Computed values

Compound; Space group; Case; Functional; Result
Sb4Se3Te3; C2/m; (010) surface, 8.3 Å film; DFT-PBEsol; surface energy σ 0.36 J/m^2
rhombohedral Ge₂STe; R3m; neutral vacant S site (VS), 28-atom cell; rev-vdW-DF2; "average nearest-neighbor outward relaxation at the defect site -0.002 angstrom; displacement d_max of the most displaced host atom 0.087 angstrom"
(010)-oriented ZrGa2-type TiAl₂ surface; -; 6.0 Å film; optB88-vdW; E_vac − EF 4.53 eV
orthorhombic FeSbO₄; Cmmm; -; DFT (r2SCAN); largest local magnetic moment (spin contribution) 3.943 μB